First-principles data

Calculations on La2In2Se5S [Cm] with rVV10 yield a density ρ of 5.030 g/cm3, an avg. NN distance rNN of 2.755 Å, a lattice parameter a of 19.93 Å, a b-axis length of 4.396 Å, a unit-cell parameter c of 7.617 Å and a lattice angle β of the conventional cell of 112.5 deg.
With r2SCAN, we obtain for Y2ScAlO6 [R-3] a density ρ of 5.075 g/cm3, an avg. NN distance rNN of 1.986 Å, a lattice parameter a of 5.476 Å, a unit-cell parameter c of 13.07 Å and an average of the 3 shortest interatomic distances from the Y site of 2.227 Å.